Calculated properties

PBEsol on r2SCAN+rVV10 geometries run on unsupported (010) nanosheet comprising 6 cationic layers of m-ZrO2 (P21/c), 27 Å² surface cell, 3 H2O added to each of the top and bottom faces (remark: not checked against measurements; some molecules are loosely bound and turn easily; sensitive to the arrangement of H) finished: magnitude of the vacuum-level step across the film = 0.02 eV
PBEsol ΔSCF on r2SCAN+rVV10 geometries run on clean Ir(111), Si atom (in ClSi; bonded to Cl, and to 3 Ir of the surface) of reacted SiCl2 (split into ClSi (on Ir) and Cl (on Ir)), areal coverage of 0.98 per square nanometer (remark: its lab check passed, but had no case like this; other products may be lower) finished: Si 2p3/2 binding energy (referenced to the Fermi level, calibrated to one measured line) = 99.92 eV
ωB97M-V/SMD//B3LYP-D4 with no outer waters and a literature proton hydration energy run on the aqueous equilibrium [Cr(H2PO4)(H2O)5]²⁺ ⇌ [Cr(HPO4)(H2O)5]⁺ + H⁺, ligand, in any protonation state: phosphate (remark: this method missed its lab check; the method's mean absolute error on like measurements is 4.1 log units) finished: pK_a at 25 °C = -3.4, standard molar Gibbs energy of reaction at 25 °C = -19.2 kJ/mol
r2SCAN run on Cu3Al (Pmmn), with the a axis shorter than b (remark: not checked against measurements) finished: resistivity–mean free path product for transport along a, constant-λ approximation = 6.81 ×10⁻¹⁶ Ω m², (ρ₀λ)_b, constant mean free path = 8.54 ×10⁻¹⁶ Ω m², ρ₀λ product along c (constant mean free path approximation) = 7.94 ×10⁻¹⁶ Ω m², orientation-averaged ρ₀λ figure of merit in the constant-mean-free-path approximation = 7.69 ×10⁻¹⁶ Ω m²
HSE06 run on ZnO, phosphorus interstitial (P_i), using elemental reference phases for the atomic chemical potentials (remark: a lower state may be missing; not checked against measurements) finished: defect formation energy of the +1 charge state for EF at the valence band edge = 1.74 eV
one-shot HSE06 on r2SCAN+rVV10 orbitals and geometries run on 6-cation-layer free-standing (10-10) slab of hexagonal wurtzite GaN (P63mc), 2×1 surface unit cell, area 33 Å², HF adsorbed on both sides, 3 on each (remark: not checked against measurements; some molecules are loosely bound and turn easily; sensitive to the arrangement of H; the k-mesh can miss a band edge) finished: ionization energy averaged over both surfaces = 8.77 eV, depth of the conduction band minimum below the vacuum level, averaged over both faces = 5.25 eV, calculated VBM–CBM gap (counting any surface states) = 3.5 eV
optB88-vdW//r2SCAN+rVV10 run on clean W(110), MoCl5 adsorbed on a full inhibitor layer of trimethylamine (bound by NMe3 → C3H8N* + ½ H2; 3.4 per nm²), less one molecule per cell,, A = 1.48 nm² per cell (remark: not checked against measurements) finished: energy change on adsorption of the intact molecule (negative if bound) = -4.12 eV
r2SCAN on HSE06 geometries run on low quartz (SiO2), complex of a substitutional nitrogen impurity at the oxygen site and the copper interstitial (N_O–Cu_i), charge +1, spin 1/2, about C1 symmetry, nucleus: Cu with 1 N at 1.82 Å and 3 O at 1.93 to 2.31 Å, part of the defect and with the most spin (remark: not checked against measurements) finished: ⁶³Cu quadrupole coupling constant CQ = -54.7 MHz
HSE06 run on Si, substitutional thallium impurity (TlSi), overall spin moment 1 μB when the defect charge is 0, 0 μB when it is -1 finished: acceptor ionization energy (0/-1) = 0.19 eV, charge-state transition level (0/-1) under the CBM = 0.95 eV [measured: Si (Fd-3m): defect level above the valence band 0.26 eV (for Tl, acceptor, thermal activation energy), defect level above the valence band 0.26 eV (for Tl, 300 K, acceptor)]
PBE0-D3(BJ)//ωB97X-D3(BJ) run on the gas-phase ion-pair formation e⁻ + V(NMe2)2 → V(NMe2)⁺ + NMe2⁻ + e⁻ (remark: not checked against measurements) finished: thermochemical threshold at 0 K = 8.85 eV
r2SCAN run on Si2CN4 (Aea2, orthorhombic), substitutional phosphorus impurity at the nitrogen site (PN), lattice site of multiplicity 8 and Wyckoff letter b, bonded to 1 C, bond lengths averaging 1.21 Å finished: QTAIM charge of the P atom with the defect in the +2 charge state = 0.98 e, QTAIM charge of the P atom with the defect in the +1 charge state = 0.44 e, QTAIM charge of the P atom with the defect in the 0 charge state = 0.04 e
r2SCAN run on amorphous InGaZnO4 of low density (5.24 g/cm³), O atom (bonded to 2 Ga and 1 Zn; 3.21 Å from the defect) at interstitial H (charge -1; as H on metal; nearest metals Ga at 1.6 Å, Zn at 1.8 Å, Ga at 3.0 Å, Zn at 3.2 Å and Ga at 3.3 Å) (remark: such values missed their lab check; a learned potential made the glass; usually not the lowest form at this charge) finished: C_Q(¹⁷O) = 5.31 MHz, electric-field-gradient (EFG) asymmetry η = 0.22
r2SCAN-D4//ωB97X-D3(BJ) run on gas-phase ion-pair formation e⁻ + TaCl3(OiPr) → TaCl3⁻ + OiPr⁺ (rearranged) + e⁻ (remark: not checked against measurements; a ground state's spin is unsure) finished: thermochemical threshold at 0 K = 8.97 eV
a mean-field microkinetic model on rev-vdW-DF2 (worse than guessing on published processes) run on ruthenium thermal ALD on Ru(10-15), metal precursor Ru(C5H5)2, co-reactant O3, doses: 10 Pa for 2 s then 100 Pa for 10 s, with 5 s purges (remark: this model missed its lab check; every site acts as a step edge in the model; the precursor already loosens a ligand as it lands; the model has no sink for the precursor's carbon, so any that stays limits growth; saturation is unsure, as dense layers rebuild the surface; self-limited growth) finished: net growth per cycle (GPC) of Ru at 200 °C = 1.8 atoms/nm², net growth per cycle (GPC) of Ru at 300 °C = 2.1 atoms/nm², net growth per cycle (GPC) of Ru at 400 °C = 2.8 atoms/nm²
a collision-limit estimate on ωB97M-V//PBE0-D3(BJ) run on the gas-phase reaction Mo(OtBu)6 → Mo(OtBu)5 + OtBu (remark: not checked against measurements) finished: upper bound on log10(k∞/s⁻¹) at 200 °C = 1.3, upper bound on log10(k∞/s⁻¹) at 300 °C = 4.8, upper bound on log10(k∞/s⁻¹) at 400 °C = 7.2
r2SCAN+rVV10 run on AlN with 25% cation-site Sc doping in the layered-hexagonal (h-BN-type) phase, layers held planar, fully relaxed Al36Sc12N48 supercell, one special quasi-random structure (remark: not checked against measurements) finished: energy relative to the wurtzite phase = 111.6 meV per formula unit
RPBE ΔSCF on r2SCAN+rVV10 geometries run on bare Mo(110), surface Mo atom (bonded to 10 Mo, and to 2 C and W of the adsorbate; 0.1 Å above the adsorbate-free surface's top heavy atom) beside intact adsorbed W(CO)6, coverage 0.89 per nm² (remark: its lab check passed, but had no case like this; partly dissociated, with a bond stretched by over 18%) finished: Mo 3d5/2 binding energy (referenced to the Fermi level, calibrated to one measured line) = 227.89 eV, Mo 3d5/2 chemical shift referenced to the substrate's own Mo 3d5/2 line = -0.01 eV
r2SCAN+rVV10 run on otherwise clean GaN(10-10), with one Al atom in the nearest like top site that isn't bonded to the site, reaction H* + H* → H2(g) (recombinative desorption) at two bonded surface atoms (Ga-H and N-H), A = 1.32 nm² per surface cell (remark: this method missed its lab check on barriers) finished: activation energy = 2.48 eV, reverse activation energy from the adsorbed products = 0.70 eV
one-shot HSE06 on r2SCAN+rVV10 orbitals and geometries run on isolated slab with 5 metal-atom layers built from bulk ferroelectric Pca21 Hf0.5Zr0.5O2 in the (111) orientation, polar axis c, Hf and Zr in alternate planes, with 1 × (O²⁻ added on the positive face and O²⁻ taken off on the negative face) per 45 Å² cell (remark: not checked against measurements; includes the effect of the field from its faces' net charge; it may have no barrier to the lower form; only metastable) finished: surface excess energy per unit area relative to the parent crystal, averaged over both sides = 1.558 J m⁻², E_rel (reference: bulk monoclinic P21/c) = 507.5 meV per cation, surface charge-pair formation energy E_f with respect to the clean film (per pair, negative when favoured) = 1.489 eV
r2SCAN run on O-deficient orthorhombic Pca2_1 Hf0.5Zr0.5O2 with uncompensated vacancies on 1.56% of the O sites, stress-free, one Hf16Zr16O63 SQS, homogeneous ferroelectric reversal along the tetragonal-mediated path (remark: the same calculation in r2SCAN+rVV10 missed its lab check; real films switch at far lower fields) finished: Ec,int from the path's maximum slope, forward direction = 14.3 MV/cm, backward intrinsic coercive field (maximum-slope estimate from the switching path) = 13.9 MV/cm
HSE06 (partly with r2SCAN force constants) + T-matrix and Boltzmann transport run on 3C-SiC (F-43m, cubic), substitutional arsenic impurity at the silicon site (AsSi), +1 charge state, 1 × 10²⁰ defects per cm³, excluding phonon scattering by free carriers (remark: the same calculation in r2SCAN missed its lab check on dopants that give free carriers; the defect's scattering is probably a little low; may not be converged in the phonon mesh) finished: LTC at 300 K with a 20 nm boundary MFP = 32.1 W/m-K, LTC at 300 K with a 100 nm boundary MFP = 73.9 W/m-K, LTC at 300 K with a 1000 nm boundary MFP = 134 W/m-K
PBE0-D3(BJ)//ωB97X-D3(BJ) run on reaction InOBr(g) + e⁻ → InBr⁺(g) + O(g) + 2e⁻ (remark: not checked against measurements) finished: thermochemical threshold at 0 K = 11.26 eV
B2GP-PLYP-D3(BJ)//ωB97X-D3(BJ) run on gas-phase ion-pair formation e⁻ + GaMeCl2 → GaCl2⁻ + CH3⁺ + e⁻ (remark: not checked against measurements) finished: thermochemical threshold at 0 K = 9.92 eV
ωB97X-D3(BJ) run on gaseous Pt(OAc)2, name: bis(acetato)platinum finished: centre-to-ligand Pt–O distance = 2.048 Å, minimum O-Pt-O angle = 63 degrees, maximum O-Pt-O angle = 180 degrees